cubic AsGa, gallium–arsenic divacancy (VGa–VAs), charge -1, spin 1/2, about Cs symmetry, nucleus: As with 4 Ga at 2.45 to 2.47 Å, 2.47 Å from the atom with the most spin / r²SCAN on HSE06 geometries (remark: this charge is never the stable one; the isotropic part lacks core polarization; in a test radical the isotropic part was over 25% off the all-electron value) / isotropic part of the ⁷⁵As hyperfine interaction: 72.8 MHz / ⁷⁵As dipolar hyperfine coupling A_dip (A∥ = A_iso + 2A_dip): 17.7 MHz
AlMe3 adsorbed on fluorinated wurtzite ZnO(0001), with 5.6 bridging F per nm², intact molecule, surface coverage 0.92 nm^-2 / r²SCAN+rVV10 (remark: the slab has an unscreened polarization field; at best metastable, as a reacted form is lower in r2SCAN+rVV10; a bond of the surface opens) / adsorbate net charge from Bader analysis: 0.28 e / vacuum-level change caused by the adsorbate: -0.23 eV
the reaction Ir(MeCp)(chd)* → Ir(cyclo[C(CH2)CHCHCHCH])(chd)* + H* on Ir(111) precovered with 5.6 NH per nm², 1.61 nm² cell, chd: 1,3-cyclohexadiene / harmonic transition-state theory on rev-vdW-DF2 (remark: this method missed its lab check on clean surfaces' barriers; the layer has a lower arrangement that the search missed; the barrier may be too high, as the path starts above the reactants' lowest state; the search may have missed a lower arrangement of the layer; may be too fast, as any rise to the separated fragments isn't counted) / log10 of the forward rate coefficient in s⁻¹ at 200 °C: 0.8 / log10 of the forward rate coefficient in s⁻¹ at 300 °C: 2.9 / log10 of the forward rate coefficient in s⁻¹ at 400 °C: 4.3 / log10(sr) at 300 °C, with sr the reactive sticking coefficient without blocking by the layer: -6.9
Lu-substituted wurtzite GaN (50% cation-site substitution), unstressed single-domain crystal, disorder represented by a single Ga24Lu24N48 quasirandom cell / r2SCAN meta-GGA (remark: not checked against measurements) / elastic tensor component C11: 228 GPa / elastic tensor component C12: 129 GPa / elastic tensor component C13: 120 GPa / elastic tensor component C33: 167 GPa / elastic tensor component C44: 72 GPa
GaN (wurtzite), biaxially strained (-2%) (0001) film, monodomain state / DFT-LDA (remark: not checked against measurements) / d33,f along the film normal: 1.35 pm/V
amorphous form of InGaZnO4, O atom (bonded to 1 In and 2 Ga; to 1 In, 2 Ga and 1 Zn without the defect; 2.96 Å from the defect) at an O vacancy (charge 0; the missing O was bonded to 1 In, 1 Ga and 1 Zn; nearest metals Zn at 1.7 Å, Ga at 1.7 Å, In at 2.5 Å, Ga at 2.6 Å and In at 2.9 Å) / r2SCAN meta-GGA (remark: such values missed their lab check; a learned potential made the glass; includes a lasting rearrangement of the glass) / C_Q(¹⁷O): 3.81 MHz / asymmetry parameter η of the electric field gradient tensor: 0.65
shorted metal-ferroelectric-metal structure of Pca2_1 Hf0.5Zr0.5O2(001) with Mo(110) as top and bottom electrodes, 8 cation planes thick, ordered alloy, bcc Mo strained to fit the film, abrupt single-domain model, polarization counted from cubic fluorite, polarized from bottom to top, with one O vacancy between cation planes 5 and 6 from the bottom, on a site that is fourfold in the bulk, one per 79 Å², neutral cell / PBEsol with a finer k-mesh on r²SCAN+rVV10 geometries (remark: not checked against measurements) / ΔE_vac (ref. O2, 0 K, uncorrected): 6.00 eV
bare Si(100), with buckled dimers (p(2×2)), Si atom (bonded to 3 H and N; one of 3 alike) of intact adsorbed trisilylamine, coverage 0.85 per nm² / r²SCAN+rVV10 (remark: at best metastable, as a reacted form is lower) / shortest Si–H bond: 1.47 Å / longest Si–H bond: 1.48 Å / bond length d(Si-N): 1.82 Å / height h above the top non-H atom of the adsorbate-free slab: 2.5 Å
H–I pair (neutral atoms, isolated), lowest-lying state found, rV(r)/(Z_1Z_2) in atomic units / scalar-relativistic r²SCAN (remark: not checked against measurements) / interatomic screening function at 0.05 Å separation: 0.646 / interatomic screening function at 0.07 Å separation: 0.564 / interatomic screening function at 0.1 Å separation: 0.467 / interatomic screening function at 0.125 Å separation: 0.404 / interatomic screening function at 0.15 Å separation: 0.355 / interatomic screening function at 0.2 Å separation: 0.283
gas-phase dissociation CuF(vtms) → CuF + SiMe3(vinyl), vtms: vinyltrimethylsilane / B2GP-PLYP-D3(BJ)//ωB97X-D3(BJ) (remark: not checked against measurements) / energy required to break the bond at T = 0 K: 2.14 eV
Cu2O(100) surface bearing 5.6 bridging OH groups per nm², representing the native oxide of copper, reaction TiCl4 → TiCl3* + Cl* (with one of the surface's OH pulled off it and onto the Ti, so that the unit has no bond to the surface), 1.43 nm² supercell / HSE06-D3(BJ)//r²SCAN+rVV10 (remark: not checked against measurements; a product has no bond to the surface, and might desorb) / ΔE_rxn (separated reactants → adsorbed products): -1.97 eV
Si–Si bond-breaking reaction in H2O solution between HF and an edge SiF2-Si unit of the H-saturated Si10 cage representing a silicon (100) facet, 3 additional explicit H₂O, etchant at 1 mol L⁻¹, associative reaction path / ωB97M-V/SMD//B3LYP-D4 (remark: this method missed its lab check; the change with temperature is unreliable; B3LYP-D4 and ωB97M-V disagree, so the saddle may be misplaced) / overall free-energy barrier ΔG‡ (80 °C, largest climb from the reactants or any earlier minimum): 67.9 kJ/mol / lg(k/s⁻¹) per bond from Eyring theory at 80 °C and c(etchant) = 1 mol/L: 2.8